Calculated properties

According to DFT (r2SCAN), Sn on Ga's site next to interstitial H in wurtzite GaN (P63mc) (net spin 1 μB at charge +1 and 0 μB at charge 0, in a metastable form at charge +1) (remark: one charge is never the lowest (negative U); such barriers missed their lab check, and real ones can be far lower) has a classical e⁻ capture barrier (CCD curve crossing, q_initial = +1) of 0.13 eV, an activation barrier for capture of an electron at charge +1, Marcus model of 0.27 eV, a classical activation energy for hole capture at charge 0, from the CC diagram of 0.00 eV and a Marcus-theory energy barrier to hole capture, initial charge 0 of 0.01 eV.

At the r2SCAN on HSE06 geometries level, N_O–La_Zr in ZrSiO₄ (I4₁/amd) (charge +1, spin 1/2, about C1 symmetry, nucleus: O with 1 Si at 1.61 Å, 1 Zr at 2.17 Å and 1 La at 2.29 Å, 4.84 Å from the atom with the most spin) (remark: a lower, rearranged state exists) shows a ¹⁷O quadrupole coupling constant of -2.67 MHz and a Voronoi atomic spin population ρ of 0.008 electrons.

At the hybrid DFT (HSE06) level, Fᵢ–Mg_Si in 4H-SiC (on the quasi-cubic site of Si, net spin 2 μB at charge +1 and 1 μB at charge 0) (remark: the spin is unsure; the carrier changes its orbital on the way; such barriers missed their lab check, and real ones can be far lower) shows a classical activation energy for hole capture at charge 0, from the CC diagram of 0.03 eV and a Marcus-theory energy barrier to hole capture, initial charge 0 of 0.01 eV.

At the rev-vdW-DF2 level, the reaction Cu(hfac)(cod)* → Cu(cyclo[CCH2CH2CHCHCH2CH2CH])(hfac)* + H* on Al/Cu-terminated θ-CuAl2(101) (cod: 1,5-cyclooctadiene, hfac: hexafluoroacetylacetonate) (remark: this method puts whole depositions too far uphill) shows a reaction energy E_rxn, non-interacting separate adsorbates of 0.13 eV.

At the rev-vdW-DF2 level, an ordered monolayer of the carboxylic acid C5H10O2 (R-COOH → RCOO* + ½ H2, R = butyl) on bare Ni(111) (3.85 molecules per nm², 1 per cell) (remark: this kind of calculation missed its lab check; such tilts were far too large) shows a chain tilt with respect to the substrate normal of 54 °.

At the PBEsol on r2SCAN geometries level, a PKA on the In sublattice of InP (F-43m) (bonded to 4 P, 144-atom cell at 0 K, kicked about 3° off [-1-1-1], 68° from pointing at a bonded neighbour, on a line that passes 2.2 Å from the P atom 4.4 Å ahead, one trajectory after a recoil of 10.9 eV) (remark: not checked against measurements) shows a stored defect energy after relaxation of 4.84 eV.

At the RPBE level, Ta substituting for Ru at the Σ3 (111)[1-10] symmetric tilt grain boundary in RuAl with the CsCl structure (one solute atom per 0.62 nm²) (remark: not checked against measurements; the fracture surfaces are metastable) shows a ΔW_sep per solute atom (Rice-Wang), as-cleaved solute site, negative for embrittlement of -0.47 eV.

At the r2SCAN+rVV10 level, the band of the symmetric C-H stretch of CH3 bonded to Si (3 modes per cell) at the reacting site after the step SiMe3(NMe2) → SiMe3* + NMe2* on clean Al(111) (1.1 nm² cell) (remark: the product may have lower forms) shows an avg. bond length (stretching bonds) of 1.096 Å and a Cartesian interatomic force constant along the bond of 29.7 eV/Å².

At the ωB97M-V//ωB97X-D3(BJ) (ωB97X-V for some structures) level, the gas-phase addition WOF4 + SiH3N(CH3)2 → W(N(CH3)2)(SiH3O)F4 (remark: not checked against measurements) shows an enthalpy change from reactants to products at 298 K of -75.8 kJ mol⁻¹, a Gibbs free energy of the products relative to the reactants at 100 °C and 1 bar of -20.2 kJ mol⁻¹, a Gibbs free energy of the products relative to the reactants at 200 °C and 1 bar of -3.8 kJ mol⁻¹, a Gibbs free energy of the products relative to the reactants at 300 °C and 1 bar of 12.7 kJ mol⁻¹ and a Gibbs free energy of the products relative to the reactants at 400 °C and 1 bar of 29.2 kJ mol⁻¹.

According to DD-r2SCAN + one-dimensional multiphonon theory with HSE06 coupling, V_O–V_Hf in monoclinic HfO₂ (P2₁/c) (on the O site with 3 Hf neighbours at a mean 2.08 Å, net spin 0 μB at charge 0 and 1 μB at charge -1, in a metastable form at charge 0) (remark: a lower electronic state was found; one charge is never the lowest (negative U); the carrier changes its orbital on the way; one vibration describes it poorly; the host also self-traps holes; other routes probably dominate; such values missed their lab check badly, and real capture can be far faster) has a σp(T = 300 K) for direct multiphonon capture of a hole at a defect of charge -1 of 1.3e-23 cm².

According to hybrid DFT (HSE06), the point defect Bi_Ba in rhombohedral BaTiO₃ has a FWHM at 300 K of the luminescence from hole capture by a centre of charge 0 of 0.67 eV.

At the r2SCAN ΔSCF level, an In atom (neighbours O at 2.09, 2.15, 2.18, 2.20, 2.23 and 2.30 Å; nearest metal Ga at 3.01 Å; 2.77 Å from the defect) at interstitial H (charge +1; as a hydroxyl; nearest metals Ga at 2.5 Å, Ga at 2.5 Å, In at 2.8 Å, In at 2.8 Å and Ga at 3.2 Å) in amorphous form of InGaZnO₄ (remark: not checked against measurements; a learned potential made the glass; includes a lasting rearrangement of the glass; without the cell's charged background, about 0.2 eV higher per unit of positive charge) shows a XPS chemical shift ΔEb of the In 3d level relative to its mean in the defect-free film of -0.16 eV.

According to DFT (r2SCAN), the point defect Hᵢ in cubic BAs (F-43m) (net spin 1 μB at charge 0 and 0 μB at charge -1, in a metastable form at charge -1) (remark: such barriers missed their lab check, and real ones can be far lower) has a classical e⁻ capture barrier (CCD curve crossing, q_initial = 0) of 0.01 eV and an activation barrier for capture of an electron at charge 0, Marcus model of 0.00 eV.

At the r2SCAN on HSE06 geometries level, N on O's site next to Sc on Zr's site in monoclinic ZrO2 (P21/c) (charge -1, spin 1/2, on the O site with 4 Zr at a mean 2.21 Å, about C1 symmetry, nucleus: O with 3 Zr at 2.05 to 2.18 Å, 2.83 Å from the atom with the most spin) (remark: this charge is never the stable one; in a test radical the isotropic part was over 25% off the all-electron value) shows an isotropic hyperfine interaction with the oxygen-17 nucleus of -8.63 MHz and a ¹⁷O anisotropic HFCC A_aniso (A∥ = A_iso + 2A_aniso) of -5.31 MHz.

At the r2SCAN + Kubo-Greenwood on PBEsol geometries level, Ni₃₆Al₂₄C₄₀ with an amorphous structure (melt-quenched, atoms at rest) (remark: this method missed its lab check on glasses; some light atoms bonded to each other; not fully relaxed; a learned potential made the glass) shows a residual electrical resistivity of 298 μΩ·cm.

At the transition-state theory with Eckart tunneling on ωB97M-V//ωB97X-D3(BJ) level, the gas-phase oxidative addition of H₂S to Ru(CO)₄ to form RuH(SH)(CO)₄ (remark: this method missed its lab check on rates; overstated, as the saddle lies below the reactants; may be far slower at low pressure) shows a log10 of the fraction of collisions leading to reaction at 100 °C (high-pressure limit) of -0.5, a log10 of the fraction of collisions leading to reaction at 200 °C (high-pressure limit) of -1.1, a log10 of the fraction of collisions leading to reaction at 300 °C (high-pressure limit) of -1.6 and a log10 of the fraction of collisions leading to reaction at 400 °C (high-pressure limit) of -2.0.

According to DFT (PBEsol), the band of the torsion of OH bonded to Si (one mode per cell) at the reacting site before the step O-HfCl3* + MeOH → O-HfCl2(OMe)* + HCl (earlier: HfCl4 binds at O-H and loses Cl as HCl) on (101)-oriented alpha-cristobalite SiO₂ with 4.9 Q3 Si-OH surface sites per nm² (1.6 nm² cell) (remark: not checked against measurements; rough, from few k-points) has an infrared band strength per cell, summed over the two in-plane axes of 110 km/mol.

At the TASK on r2SCAN geometries level, cubic SrTiO₃ (Pm-3m) with a 6.25% Ta fraction on the Ti sublattice (1.0×10²¹ cm⁻³) (periodic array of neutral dopants, at the undoped r2SCAN lattice, no spin-orbit coupling) (remark: the same calculation in HSE06 missed its lab check; forms that distort the whole host were lower) shows a theoretical bandgap shift of the undoped host with the same number of added electrons and a uniform compensating background of 0.101 eV, an electron optical mass in the jellium-doped pure host at equal carrier density of 0.763 m₀ and an unscreened plasma frequency of the undoped host with the same number of electrons in a jellium background of 1.38 eV.

At the PBE0-D3(BJ)/SMD//B3LYP-D4 level, the oxidation of the Ge–Sn bond in the GeSn cluster model GeF₃-SnH₃ by H₂O₂ in aqueous solution (3 further explicit waters, etchant at 1 mol/L, multistep oxidation) (remark: this method missed its lab check; no saddle was found, so a constrained structure stands in for it) shows a Gibbs free energy of the first transition state (Ge-O bond formation) relative to the separated reactants at 25 °C of 33.7 kJ mol⁻¹.

According to DFT (r2SCAN), an O atom (bonded to 1 In and 2 Ga; 3.09 Å from the defect) at an O vacancy (charge +2; the missing O was bonded to 1 In, 1 Ga and 1 Zn; nearest metals Zn at 1.7 Å, Ga at 1.9 Å, In at 2.3 Å, Ga at 3.5 Å and Ga at 3.8 Å) in non-crystalline In–Ga–Zn oxide with [In]:[Ga]:[Zn] = 2:3:1 (remark: not checked against measurements; a learned potential made the glass; without the cell's charged background, about 0.2 eV higher per unit of positive charge; with the core hole its sign may differ) has an initial-state ΔBE(O 1s) vs. the O mean in the defect-free film of 0.56 eV and an initial-state O 1s core-level shift (CLS) from the same atom's binding energy in the pristine structure of 0.39 eV.

At the LAK on r2SCAN geometries level, an O atom (bonded to 3 Ga at 1.88 to 1.95 Å) in amorphous form of Ga₂O₃ (defect-free, quenched sample 8) (remark: such values missed their lab check; a learned potential made the glass) shows an oxygen-17 quadrupolar coupling C_Q of 4.52 MHz.

At the r2SCAN-D4//ωB97X-D3(BJ) level, the prereaction complex for the ligand exchange TiH₃Cl(g) + BH₃(g) → TiH₄(g) + BH₂Cl(g) (singlet) (remark: not checked against measurements) shows a H − H(separated reactants) at 298 K of -257.5 kJ mol⁻¹.

According to G₀W₀@r2SCAN + r2SCAN relaxation energies, the point defect C_S in Zn₄SeS₃ (P-43m) (an ordered alloy) (remark: the host's gap may be too narrow; not converged with the cell's size; not checked against measurements) has a double acceptor level (2-/-) above Ev of 2.02 eV.

At the HISS level, the point defect Mo_Cd in zinc-blende CdTe (F-43m) (net spin 3 μB at charge +1 and 4 μB at charge 0) (remark: this method missed its lab check) shows a donor level (0/+) above Ev of 0.84 eV and a donor level (0/+) below Ec of 1.01 eV.